TlCdBr₃ (No. 62) by r²SCAN+rVV10 → Tl s-orbital contribution to the top of the valence band 29 %
SnBr₂ (No. 225) by vdW-DF-cx → net magnetic moment μ 0.00 μ_B/atom
Fe3GeAs2 (P-62m) by r²SCAN → formation energy from the elements -0.02 eV/atom
Li3B2Cl9 (P-1) by r²SCAN → density 1.84 g/cm^3, energy above the convex hull of competing phases 26 meV per atom, atomisation energy per atom 3.56 eV/atom